Calculated properties

According to r2SCAN+rVV10, the 237Np Mössbauer spectrum of NpPaCs2Se6 in Fm-3m has a chemical isomer shift of neptunium with respect to NpAl2 of -3 mm/s.